DFT results

When Rh4Cu2In2BC [I4/mmm] (+2.25% shear strain between [110] and [001]) is calculated with DFT-r2SCAN, the ⟨dNN⟩ is 2.173 angstrom, the shortest Cu nearest-neighbour distance is 1.976 angstrom and the maximum first-shell Cu–neighbour separation r_max is 2.041 angstrom.

We ran PET-MAD-S 1.6 (machine-learned potential) on Ca2Mg5Si3 [P4mm, No. 99] and found that its lowest zone-center optical phonon frequency (negative if imaginary) is 87.57 cm-1.

We ran r2SCAN+D3(BJ) on NTaTe [P4/nmm, No. 129] and found that its near-Fermi-level density of states (DOS, window half-width ≈ 0.2 eV) is 0.440 states/eV per atom.

When a 2D sheet of GdI3 is calculated with DFT-PBEsol, the electron affinity χ is 4.91 eV.